(111) surface of platinum strained by −2% and held at 180 °C by RPBE adsorption energies and vibrations in a desorption rate by detailed balance -> desorption temperature 386 K